Simulation summary

Crystal & Symmetry & System & Theory & Remark & Result \\
\hline
surface reaction Al(N(CH3)2)Cl(ads) → Al(N(CH3)2)(ads) + Cl(ads) on IrAl(110) with Al/Ir termination & - & - & r²SCAN+rVV10//rev-vdW-DF2 & the same calculation in rev-vdW-DF2 missed its lab check & activation barrier from the adsorbed reactant 0.85 eV \\
diamond cubic elemental silicon & Fd-3m & Zn on a lattice site next to an interstitial Cu atom (Zn_{Si}–Cu_{i}), charge 0, spin 1/2, about Cs symmetry, nucleus: Si with 4 Si at 2.36 to 2.37 Å, 3.82 Å from the atom with the most spin, mean of 2 alike & PBEsol on HSE06 geometries & the isotropic part lacks core polarization & isotropic ²⁹Si hyperfine coupling a -9.80 MHz; axial ²⁹Si hyperfine coupling b (A∥ = a + 2b) -3.42 MHz \\
bare W(110) & - & tetraisopropoxohafnium adsorbed on a full inhibitor layer of acetic acid (bound by AcOH → C2H3O2* + ½ H2; 7.4 per nm²), 1.48 nm² cell & transition-state theory on r²SCAN+rVV10 & not checked against measurements; with estimated vibrations & Arrhenius activation energy of molecular desorption (250 °C) 0.79 eV; log10 of the prefactor of molecular desorption in s⁻¹ (250 °C) 19.9; log10 of the rate constant of molecular desorption in s⁻¹ (150 °C) 10.4; log10 of the rate constant of molecular desorption in s⁻¹ (250 °C) 12.3 \\
free-standing (112)-oriented anatase TiO2 film (I41/amd, 6 cation layers thick) & - & peroxo groups on both surfaces from 1 additional O per 29 Å² on each & r²SCAN+rVV10 & not checked against measurements; the k-mesh can miss a band edge & electron affinity (from the bulk band edge, mean of both faces) 5.71 eV \\
the reactant complex of the gas-phase protolysis IrF6 + HN(CH3)2 → Ir(N(CH3)2)F5 + HF & - & quartet & r²SCAN-D4//ωB97X-D3(BJ) & not checked against measurements; strong spin-orbit coupling is left out & enthalpy at 298 K relative to the separated reactants -107.8 kJ/mol \\
InGaZnO4 in a low-density amorphous state at 5.24 g/cm³ & - & O atom (neighbours Ga at 1.79 Å (which has 4 O), Ga at 1.87 Å (5 O), Zn at 1.91 Å (4 O)), defect-free, melt-quenched sample 3, broadened by 1 eV, energy scale aligned to the experimental peak of ZnO & LAK with a full core hole on r²SCAN geometries & not checked against measurements; a learned potential made the glass & peak cross-section of the O K-edge absorption (1st of 3 peaks) 1.01 Mb; peak cross-section of the O K-edge absorption (2nd of 3 peaks) 1.05 Mb; peak cross-section of the O K-edge absorption (3rd of 3 peaks) 0.43 Mb \\
gas-phase reaction H2O + SiH(NH2)3 → H2 + Si(OH)(NH2)3 & - & second reactant: a molecular model of a hydride on nitride; surface modeled: silicon nitride & PBE0-D3(BJ)//ωB97X-D3(BJ) & not checked against measurements & reaction enthalpy at 298 K -101.2 kJ/mol \\
CH3C(CH2)CH3* on Si-terminated t-WSi2(112) & - & - & optB88-vdW//rev-vdW-DF2 & the same calculation in rev-vdW-DF2 missed its lab check & adsorption energy (negative if bound) -1.26 eV; formation energy (against CH4(g) and H2(g)) 2.01 eV \\
bond scission of adsorbed CHCC that gives CH* and C2* on the Si-terminated (111) surface of CoSi2 & - & - & optB88-vdW//rev-vdW-DF2 & not checked against measurements & reaction energy (each species adsorbed separately) 0.83 eV \\
an extra O atom in amorphous WSi2 & - & in one cell, at the highest saddle of the easiest endless path, with nearby atoms Si 1.71, Si 1.77, Si 1.96, W 2.58 Å away, without zero-point energy & RPBE on rescaled r²SCAN geometries & not checked against measurements; for H in metallic glasses such barriers are mostly above the measured ones; a learned potential made the glass & activation energy of permeation (per atom, from triplet O2 gas) -0.20 eV \\
amorphous oxide with a metal composition of In:Ga:Zn = 1:3:2 & - & Ga atom (bonded to 4 O; 3.96 Å from the defect) at an O vacancy holding two H (charge 0; as two H on metals; the missing O was bonded to 2 Ga and 1 Zn; nearest metals Ga at 1.7 Å, Zn at 2.0 Å, Ga at 2.0 Å, Ga at 3.1 Å and In at 3.4 Å) & HSE06 on r²SCAN geometries & such values missed their lab check; a learned potential made the glass & quadrupole coupling C_Q of ⁷¹Ga 18.7 MHz \\
anatase-type TiO2 with Ti-site co-doping by 1 Y and 1 Sb per 8 formula units & - & stress-free monoclinic cell (Cm), most stable ordering examined, axes of the anatase prototype with a ≤ b, constant-strain values for one domain at 0 K & LDA & the same calculation in r2SCAN+rVV10 missed its lab check; functionals disagree on whether it's polar; the cell is polar, so this may be a frozen ferroelectric's response & permittivity between fields of ±1 MV/cm (along b) 65.2; polarization induced by 1 MV/cm (along b) 5.69 μC/cm²; energy density stored at 1 MV/cm (along b) 2.47 J/cm³ \\